Calculated properties

orthorhombic Fe3NiB2 (Fmm2, No. 42) was studied in r²SCAN+rVV10, where its net magnetization equals 1.20 Bohr magnetons per atom.

Ca substituting for Mg (CaMg) in tetragonal Mg2AuIn (P4/mmm, No. 123) (1/16 substitution) was studied in MS-B86bl (remark: doubtful: it includes the strain energy of another functional's geometry), where its substitution energy E_sub equals -0.21 eV.

orthorhombic Ag12SnSb3 (Fmm2, No. 42) was studied in PET-OMat-S (machine-learned potential), where its bulk modulus K equals 75 GPa.

a tetragonal Co2Cu5(110) slab (I4/mmm, No. 139) (film thickness 8.8 Å) was studied in MEAM (force field), where its surface energy equals 1.56 J m⁻².